## CrW₂Ni₉ in P-3m1
MACE-MPA-0 (machine-learned potential) results
average volume per atom: 12 Å3/atom

## ZrGeO4 in I41/a
DD-RSH-CAM results
calculated band gap: 7.3 eV

## KRbCdZn₂Se₄ in Cm
PBEsol results
VRH shear modulus G: 13.49 GPa
aggregate Young's modulus Y (VRH): 35.12 GPa
isotropic Poisson ratio (VRH): 0.302
polycrystalline longitudinal sound velocity: 3.127 km/s
v_t (polycrystal): 1.666 km/s

## InBNP in R3m, at 10 GPa
r2SCAN results
unit cell dimension a: 3.296 Å
lattice parameter c: 16.64 Å
density ρ: 5.426 g/cm3
average nearest-neighbor distance: 1.787 Å
shortest B–X distance (X in the first shell): 1.512 Å
longest B–neighbour distance in the first coordination sphere: 1.512 Å

## ZrCrAu₈ in P4/m, lattice parameters set to ZrTiAu₈ values
PET-OMat-S (machine-learned potential) results
remark: without LO-TO splitting
highest Γ-point phonon frequency: 173 cm^-1

## SrCd₃S₄ in P4/mmm
AK13 results
mean high-frequency relative permittivity: 6.046
mean long-wavelength refractive index: 2.459

## ordered GaAs₀.₂Sb₀.₈ in I-4m2
HSE06 results
calculated band gap: 0.7 eV
lab value: GaAs0.2Sb0.8 (alloy, F-43m): band gap 0.68 eV (polycrystal, 300 K, optical)

## mercury oxide in R3m, lattice parameters set to CdO values
SCAN+rVV10 results
calculated band gap: 0.0 eV
lab value: unstrained HgO (Pnma): band gap 2.2 eV

## ordered AlP₀.₇₅As₀.₂₅ in Amm2
PBEsol results
enthalpy of formation: -0.5 eV atom⁻¹

## Pt3Cu2 in R-3m
HSEsol results
remark: without LO-TO splitting
highest Γ-point phonon frequency: 241 cm^-1

## SrAl₂Te₂Se₂ in Pnc2
r2SCAN results
minimum optical phonon frequency ω_min at the Γ point (imaginary modes negative): 40.63 cm^-1
mean high-frequency relative permittivity: 5.572
mean long-wavelength refractive index: 2.361

## ordered In₀.₅Ga₀.₅BN₂ in Amm2
PBEsol results
average volume per atom: 9 Å3/atom

## YFe2GeSi in I4mm, +1.5% biaxial strain in the (001) plane
HSE06 results
remark: doubtful: it relaxed to a cell whose proportions differ from the given one's by over 8%; without LO-TO splitting
highest Γ-point phonon frequency: 371 cm^-1

## SrPbCu₄O₄ in I-4m2
WC results
average volume per atom: 15 Å3/atom

## AgO₂F₆ in P-1, under 1 GPa
LDA results
net magnetization: 0.1 μB per atom

## Zr3TiBi2P2 in P3m1
SevenNet-l3i5 (machine-learned potential) results
enthalpy of formation: -1.0 eV atom⁻¹